Ga2AlNP2 (space group Imm2), under biaxial strain of -1% in the (001) plane
functional: revPBE0
calculated lowest direct bandgap: 1.801 eV

TaW3Nb2 (space group Cmm2), lattice fixed to that of TaW3Mo2
functional: HSE06
calculated E_gap: 0.0 eV

Ca2Ta2O7 (space group Fd-3m), -4.5% uniaxial strain along [111], other dimensions held
functional: PBEsol
remark: without LO-TO splitting
highest Γ-point phonon frequency: 969 cm⁻¹

CsNaMnTe2 (space group I-4m2)
functional: HSE06
max. Γ phonon freq. (computed cell): 236.1 cm⁻¹
maximum local spin moment: 4.737 μ_B